First-principles data

amorphous gallium zinc oxide with an atomic Ga:Zn ratio of 5:1, O atom (bonded to 3 Ga at 1.85 to 1.89 Å) (the 2nd highest in coupling of 3 such), defect-free, quenched sample 6 / HSE06 on r2SCAN geometries (remark: such values missed their lab check; a learned potential made the glass) / quadrupole coupling C_Q of ¹⁷O: 5.48 MHz
amorphous gallium zinc oxide with an atomic Ga:Zn ratio of 1:1, O atom (bonded to 1 Ga and 2 Zn; 3.33 Å from the defect) at an O vacancy holding one H (charge +1; as H on metal; the missing O was bonded to 1 Ga and 3 Zn; nearest metals Zn at 1.9 Å, Zn at 1.9 Å, Ga at 2.0 Å, Zn at 2.4 Å and Zn at 3.7 Å) / HSE06 on r2SCAN geometries (remark: such values missed their lab check; a learned potential made the glass) / quadrupole coupling C_Q of ¹⁷O: 5.51 MHz
amorphous indium gallium oxide with an atomic In:Ga ratio of 1:1, O atom (bonded to 1 In and 2 Ga; 3.55 Å from the defect) at an O vacancy (charge +2; the missing O was bonded to 2 In and 1 Ga; nearest metals In at 2.1 Å, In at 2.7 Å, Ga at 3.0 Å, Ga at 3.0 Å and Ga at 3.2 Å) / HSE06 on r2SCAN geometries (remark: such values missed their lab check; a learned potential made the glass; includes a lasting rearrangement of the glass) / quadrupole coupling C_Q of ¹⁷O: 5.46 MHz
amorphous form of In2O3, O atom (bonded to 3 In; 3.27 Å from the defect) at interstitial H (charge -1; as a hydroxyl; nearest metals In at 2.6 Å, In at 2.7 Å, In at 2.8 Å, In at 3.5 Å and In at 3.6 Å) / LAK on r2SCAN geometries (remark: such values missed their lab check; a learned potential made the glass; the structure isn't a minimum in HSE06; it may ionize in a larger cell; metals trap two of the electrons, and in HSE06 such forms are almost never as stable as charge +1; includes a lasting rearrangement of the glass) / quadrupole coupling C_Q of ¹⁷O: 4.04 MHz
amorphous indium gallium oxide with an atomic In:Ga ratio of 2:1, O atom (bonded to 1 In and 2 Ga at 1.92 to 2.06 Å), defect-free, quenched sample 5 / HSE06 on r2SCAN geometries (remark: such values missed their lab check; a learned potential made the glass) / quadrupole coupling C_Q of ¹⁷O: 6.40 MHz
non-crystalline In–Ga–Zn oxide with [In]:[Ga]:[Zn] = 1:3:6, O atom (bonded to 2 In and 2 Zn; 2.55 Å from the defect) at interstitial H (charge +1; as a hydroxyl; nearest metals Zn at 2.3 Å, Zn at 2.4 Å, Zn at 2.5 Å, Zn at 2.6 Å and In at 2.8 Å) / LAK on r2SCAN geometries (remark: such values missed their lab check; a learned potential made the glass; includes a lasting rearrangement of the glass) / quadrupole coupling C_Q of ¹⁷O: 2.07 MHz
non-crystalline In–Ga–Zn oxide with [In]:[Ga]:[Zn] = 1:2:1, O atom (bonded to 2 Ga and 2 Zn; 2.89 Å from the defect) at an O vacancy with one H 3.9 Å away (charge -1; as H on metal; the missing O was bonded to 2 Ga and 1 Zn; the metals nearest to the vacant site are Ga at 1.3 Å, Ga at 2.1 Å, In at 2.1 Å, Ga at 3.3 Å and Ga at 3.4 Å) / LAK on r2SCAN geometries (remark: such values missed their lab check; a learned potential made the glass; metals trap two of the electrons, and in HSE06 such forms are almost never as stable as charge +1; the sign means little, as η is near 1) / quadrupole coupling C_Q of ¹⁷O: 2.51 MHz
non-crystalline In–Ga–Zn oxide with [In]:[Ga]:[Zn] = 2:1:3, O atom (bonded to 1 In and 3 Zn; 3.80 Å from the defect) at an O vacancy holding two H (charge +2; as one H on metal and a hydroxyl; the missing O was bonded to 4 In; nearest metals In at 2.2 Å, In at 2.2 Å, In at 2.5 Å, Zn at 3.0 Å and In at 3.1 Å) / HSE06 on r2SCAN geometries (remark: such values missed their lab check; a learned potential made the glass; includes a lasting rearrangement of the glass) / quadrupole coupling C_Q of ¹⁷O: -1.69 MHz
amorphous indium gallium oxide with an atomic In:Ga ratio of 1:5, O atom (bonded to 3 Ga; 3.30 Å from the defect) at an O vacancy holding one H (charge +1; as H on metal; the missing O was bonded to 1 In and 2 Ga; nearest metals Ga at 2.0 Å, In at 2.1 Å, Ga at 3.0 Å, Ga at 3.1 Å and Ga at 3.6 Å) / LAK on r2SCAN geometries (remark: such values missed their lab check; a learned potential made the glass) / quadrupole coupling C_Q of ¹⁷O: 5.67 MHz
amorphous indium gallium oxide with an atomic In:Ga ratio of 3:1, O atom (bonded to 2 In and 1 Ga; 2.58 Å from the defect) at an O vacancy holding two H (charge 0; as two H on metals; the missing O was bonded to 3 In and 1 Ga; nearest metals Ga at 2.1 Å, In at 2.2 Å, In at 2.2 Å, In at 2.3 Å and In at 3.6 Å) / LAK on r2SCAN geometries (remark: such values missed their lab check; a learned potential made the glass) / quadrupole coupling C_Q of ¹⁷O: 4.49 MHz
amorphous Ga-Zn oxide (Ga:Zn = 1:5), O atom (of a hydroxyl; neighbours Zn at 1.95 Å (which has 4 O), Zn at 2.03 Å (4 O); H at 0.967 Å; 0.97 Å from the defect) at interstitial H (charge -1; as a hydroxyl; nearest metals Zn at 2.5 Å, Zn at 2.5 Å, Zn at 3.3 Å, Zn at 3.4 Å and Zn at 3.6 Å) / HSE06 on r2SCAN geometries (remark: such values missed their lab check; a learned potential made the glass; it may ionize in a larger cell; metals trap two of the electrons, and in HSE06 such forms are almost never as stable as charge +1; the sign means little, as η is near 1) / quadrupole coupling C_Q of ¹⁷O: 7.26 MHz / field-gradient asymmetry η: 0.91
amorphous gallium zinc oxide with an atomic Ga:Zn ratio of 2:1, O atom (bonded to 2 Ga and 1 Zn; 2.83 Å from the defect) at interstitial H (charge -1; as a hydroxyl; nearest metals Ga at 2.4 Å, Zn at 2.7 Å, Ga at 2.8 Å, Ga at 3.0 Å and Ga at 3.0 Å) / DFT-r2SCAN (remark: such values missed their lab check; a learned potential made the glass; metals trap two of the electrons) / quadrupole coupling C_Q of ¹⁷O: 5.70 MHz / field-gradient asymmetry η: 0.39
non-crystalline In–Ga–Zn oxide with [In]:[Ga]:[Zn] = 1:1:2, O atom (bonded to 1 In, 1 Ga and 1 Zn; to 1 In, 1 Ga and 2 Zn without the defect; 1.48 Å from the defect) at interstitial H (charge -1; as a hydroxyl; nearest metals Ga at 2.3 Å, Ga at 2.4 Å, In at 2.8 Å, In at 2.8 Å and Zn at 2.9 Å) / HSE06 on r2SCAN geometries (remark: such values missed their lab check; a learned potential made the glass; it may ionize in a larger cell; metals trap two of the electrons, and in HSE06 such forms are almost never as stable as charge +1; includes a lasting rearrangement of the glass) / quadrupole coupling C_Q of ¹⁷O: -4.06 MHz
amorphous indium zinc oxide with an atomic In:Zn ratio of 2:1, O atom (bonded to 3 In and 1 Zn at 2.13 to 2.32 Å), defect-free, quenched sample 5 / DFT-r2SCAN (remark: such values missed their lab check; a learned potential made the glass) / quadrupole coupling C_Q of ¹⁷O: 4.48 MHz / field-gradient asymmetry η: 0.56
non-crystalline In–Ga–Zn oxide with [In]:[Ga]:[Zn] = 3:1:1, O atom (bonded to 2 In and 2 Zn; 3.16 Å from the defect) at interstitial H (charge -1; as H on metal; nearest metals Zn at 1.6 Å, In at 2.3 Å, In at 2.6 Å, Zn at 3.7 Å and Ga at 3.7 Å) / LAK on r2SCAN geometries (remark: such values missed their lab check; a learned potential made the glass; usually not the lowest form at this charge; includes a lasting rearrangement of the glass) / quadrupole coupling C_Q of ¹⁷O: 2.34 MHz
amorphous gallium zinc oxide with an atomic Ga:Zn ratio of 1:2, O atom (bonded to 4 Zn; 3.72 Å from the defect) at interstitial H (charge -1; as a hydroxyl; nearest metals Zn at 2.4 Å, Zn at 2.4 Å, Ga at 2.5 Å, Zn at 2.9 Å and Zn at 3.1 Å) / HSE06 on r2SCAN geometries (remark: such values missed their lab check; a learned potential made the glass; metals trap two of the electrons, and in HSE06 such forms are almost never as stable as charge +1; includes a lasting rearrangement of the glass; the sign means little, as η is near 1) / quadrupole coupling C_Q of ¹⁷O: -1.24 MHz